1. ZnFeIr2 (Fm-3m): HSE06 net magnetic moment 1.07 μB per atom
2. ScCo2Sn (P4/mmm), P4/mmm order with 33% unlike pairs: HSE06 (remark: doubtful) net magnetic moment 0.44 μB per atom [experimental value: ScCo2Sn (Fm-3m): saturation moment per atom 0.255 μB (at 4.2 or 5 K)]
3. Al2Au2Co (I4/mmm, tetragonal), constrained to the CoCu2Al2 lattice: PBEsol net magnetic moment 0.28 μB per atom
4. Ce2GeIr (P21/m, monoclinic), constrained to the La2IrGe lattice: PBEsol net magnetic moment 0.18 μB per atom
5. Co2Si2V (I4/mmm, tetragonal), constrained to the Co2ZrSi2 lattice: WC net magnetic moment 0.26 μB per atom
6. Fe3NiO6 (Cmmm, orthorhombic): PBEsol+SOC (remark: not the ground state) net magnetic moment 0.72 μB per atom
7. CoNi2Ru5 (I4/mmm, tetragonal): SCAN net magnetic moment 0.26 μB per atom
8. TiMnIrPd (P42/mmc): optB86b-vdW net magnetic moment 0.90 μB per atom
9. FeMn3Ni4 (I4/mmm, tetragonal): r2SCAN (remark: doubtful: it relaxed to a cell whose proportions differ from the given one's by over 8%) net magnetic moment 2.27 μB per atom
10. BiCrTe2 (R-3m, rhombohedral), P = 4.5 GPa: PBEsol (remark: doubtful: a reported test of magnetic order or of stability may not show what is said of it) net magnetic moment 0.00 μB per atom
11. Co4Ni3Pt (Pmm2, orthorhombic), +2% (010) biaxial strain, out-of-plane dimension fixed: HISS (remark: doubtful: the cells may be in different spin or electronic states, so their differences needn't come from the stated change) net magnetic moment 1.37 μB per atom
12. CoFePt2 (Pmmm, orthorhombic): WC net magnetic moment 1.37 μB per atom
13. Cr2HfRu2Ti2Zr (P-4m2, tetragonal): r2SCAN (remark: doubtful) net magnetic moment 0.44 μB per atom
14. Cr3O8Zn3 (R-3m, rhombohedral), uud spin arrangement: HSE06 net magnetic moment 0.14 μB per atom
15. Mn3Ni4Pt (I4/mmm, tetragonal): vdW-DF2 net magnetic moment 0.68 μB per atom
16. Co2GeLa2P2Si (P21/m, monoclinic), ferromagnetic: r2SCAN net magnetic moment 0.15 μB per atom